According to PBEsol, C1 Hf2 O1 (#141) has an average volume per atom of 12 Å3/atom.